First-principles data

ordered LaTe<sub>0.5</sub>Se<sub>0.25</sub>S<sub>0.25</sub> (P2/m) by AM05 -> computed band gap E<sub>g</sub> 0.00 eV
Ga<sub>2</sub>AlBAs<sub>4</sub> (R3m) by r2SCAN+D4 -> conduction-band effective mass 0.12 m_e
CaB12Sn (Fm-3m), C substituting for B, 1 in 48 by SevenNet-l3i5 (machine-learned potential) -> energy of substitution 0.59 eV
C3NH5Br (P-1) by r2SCAN+rVV10 (remark: doubtful) -> direction-averaged hole mass m<sub>h</sub> (harmonic mean) 2.364 m_e